Q: What does r2SCAN give for V2MoRu3 (P4/mmm, tetragonal)?
A: The single-crystal elastic constant C11 is 397 GPa, the single-crystal elastic constant C12 is 174 GPa, the single-crystal elastic constant C13 is 225 GPa, the single-crystal elastic constant C33 is 372 GPa, the single-crystal elastic constant C44 is 106 GPa and the single-crystal elastic constant C66 is 98.5 GPa.

Q: What does r²SCAN+rVV10 give for Y6Sn2SbTe3 (C2/m, monoclinic)?
A: The elastic shear modulus is 38.1 GPa, the E is 94.7 GPa, the Poisson's ratio ν is 0.24, the volumetric mass density is 5.95 g/cm^3, the bulk modulus B is 61.3 GPa and the A^U is 1.1.

Task: estimate the r2SCAN result for Rb2U2O7 (P2_1/c, monoclinic).
Answer: elastic shear modulus 34.6 GPa, E 88.1 GPa, Poisson's ratio ν 0.27, volumetric mass density 6.41 g/cm^3, bulk modulus B 58.8 GPa and A^U 1.0

Q: What does r2SCAN give for BaSrCa2Ag4 (R-3m)?
A: The Ba 5d PDOS at EF (states/eV/Ba atom) is 1.54, the Sr 4d PDOS at EF (states/eV/Sr atom) is 1.10, the Ca 3d PDOS at EF (states/eV/Ca atom) is 0.65 and the Ag 4d PDOS at EF (states/eV/Ag atom) is 0.035.

Q: What does r2SCAN give for HfNiPtZn (I-4m2, tetragonal)?
A: The single-crystal elastic constant C11 is 202 GPa, the single-crystal elastic constant C12 is 171 GPa, the single-crystal elastic constant C13 is 162 GPa, the single-crystal elastic constant C33 is 268 GPa, the single-crystal elastic constant C44 is 82.7 GPa and the single-crystal elastic constant C66 is 99.8 GPa.

Task: estimate the r2SCAN result for CuScTeO6 (P4_2nm, tetragonal).
Answer: density of states effective mass for electrons 13 m0, Nc at 300 K 1.2e+21 per cm³, gap to the next-higher conduction band in the same spin channel 0.00 eV, hole effective mass 1.9 m0, m*_DOS,h 1.9 m0 and hole effective density of states (Nv) at 300 K 6.3e+19 per cm³

Q: What does r2SCAN give for Mg5Ga3 (I4/mcm, tetragonal)?
A: The Ga 4s PDOS at EF (states/eV/Ga atom) is 0.065 and the Ga 4p PDOS at EF (states/eV/Ga atom) is 0.58.

Task: estimate the r2SCAN result for La2HfO5 (C2/c).
Answer: energy offset between the first and second valence bands 0.00 eV

Task: estimate the r2SCAN result for La2Mg3Ag2 (C2/m, monoclinic).
Answer: total magnetic moment per atom 0.05 Bohr magnetons per atom

Q: What does r2SCAN give for BaInSn3 (Cmcm, orthorhombic)?
A: The position of the reflectivity dip is 740 nm and the dip reflectance is 57 %.

Q: What does r²SCAN+rVV10 give for CaBi2 (Cmcm, orthorhombic)?
A: The average QTAIM charge of Ca is 1.36 e and the average QTAIM charge of Bi is -0.68 e.

Q: What does r2SCAN give for TlGd(SeO4)2 (P-3m1)?
A: The modulus of the Gd atomic spin moment with SO coupling is 6.82 μB and the total ms (with SOC) is 6.97 μB per formula unit.

Task: estimate the r2SCAN result for Pa2PoO7 (R-3m).
Answer: energy offset between the first and second valence bands 0.32 eV

Task: estimate the r2SCAN result for Ba2Ag4Ga3Sn (P-4m2, tetragonal).
Answer: electron occupation of the 4p subshell per gallium atom 2.6, centre of gravity of the occupied Ga 4p states with respect to the Fermi energy -2.20 eV, electron occupation of the 5s subshell per tin atom 1.6, centre of gravity of the occupied Sn 5s states with respect to the Fermi energy -7.17 eV, electron occupation of the 5p subshell per tin atom 3.1 and centre of gravity of the occupied Sn 5p states with respect to the Fermi energy -2.40 eV

Q: What does r2SCAN give for MoCr4Al (F-43m, cubic)?
A: The electron occupation of the 4d subshell per molybdenum atom is 5.3, the centre of gravity of the occupied Mo 4d states with respect to the Fermi energy is -2.58 eV, the electron occupation of the 3d subshell per chromium atom is 5.2, the centre of gravity of the occupied Cr 3d states with respect to the Fermi energy is -2.31 eV, the electron occupation of the 3p subshell per aluminum atom is 2.3 and the centre of gravity of the occupied Al 3p states with respect to the Fermi energy is -3.65 eV.

Q: What does r2SCAN give for Cu2MgS2 (P-3m1, trigonal)?
A: The Mg quadrupolar coupling constant CQ (absolute value) is 0.740 MHz, the highest pure quadrupole resonance frequency of magnesium is 0.222 MHz, the main component Vzz of the EFG tensor at S is 1.77 ×10²¹ V/m², the quadrupole asymmetry parameter for sulfur is 0.00, the S quadrupolar coupling constant CQ (absolute value) is 2.97 MHz and the highest pure quadrupole resonance frequency of sulfur is 1.48 MHz.

Q: What does r²SCAN+U give for Ba3Cu2Al2F16 (P2_1, monoclinic)?
A: The ⟨V_Bader⟩(Ba) is 23.4 Å^3, the ⟨V_Bader⟩(Cu) is 9.1 Å^3, the ⟨V_Bader⟩(Al) is 3.0 Å^3 and the ⟨V_Bader⟩(F) is 13.4 Å^3.

Task: estimate the r²SCAN+rVV10 result for Ba2Ag4GeSb3 (P-4m2, tetragonal).
Answer: main component Vzz of the EFG tensor at Ba 2.96 ×10²¹ V/m², quadrupole asymmetry parameter for barium 0.28, Ba quadrupolar coupling constant CQ (absolute value) 16.9 MHz, highest pure quadrupole resonance frequency of barium 8.56 MHz, main component Vzz of the EFG tensor at Ge -18.5 ×10²¹ V/m² and quadrupole asymmetry parameter for germanium 0.00

Task: estimate the r2SCAN result for Ca2Ag3Al2 (C2/m, monoclinic).
Answer: enthalpy of formation -0.25 eV atom⁻¹

Task: estimate the r2SCAN result for Pt2AgIn2 (P4/mbm).
Answer: bulk resistivity times mean free path along the axis where the product is largest 16.7 ×10⁻¹⁶ Ω m²

Q: What does r2SCAN give for Y2Ni2Zn (Immm, orthorhombic)?
A: The main component Vzz of the EFG tensor at Zn is 7.31 ×10²¹ V/m², the quadrupole asymmetry parameter for zinc is 0.58, the Zn quadrupolar coupling constant CQ (absolute value) is 21.6 MHz and the highest pure quadrupole resonance frequency of zinc is 6.11 MHz.

Q: What does r2SCAN give for TlCdO(PO4) (C2/c, monoclinic)?
A: The density of states effective mass for electrons is 0.35 m0, the Nc at 300 K is 5.2e+18 per cm³, the energy offset of the second conduction band from the first is 3.35 eV, the hole effective mass is 1.8 m0, the m*_DOS,h is 1.9 m0 and the hole effective density of states (Nv) at 300 K is 6.4e+19 per cm³.

Q: What does r2SCAN give for Y3AuAl3Ge2 (P-62m, hexagonal)?
A: The average QTAIM charge of Y is 1.57 e, the average QTAIM charge of Au is -3.12 e, the average QTAIM charge of Al is 0.91 e and the average QTAIM charge of Ge is -2.16 e.

Task: estimate the r2SCAN result for Sc2HfRh3Ge3 (Amm2, orthorhombic) (remark: metallic, and in good metals electrons carry most of the heat).
Answer: B/G 2.14, longitudinal wave speed cL 5.49 km s⁻¹, sound velocity vT (shear mode) 2.95 km s⁻¹, Debye sound velocity vD 3.29 km s⁻¹, T_Debye 386 K and minimum lattice contribution to the thermal conductivity 0.98 W/(m K)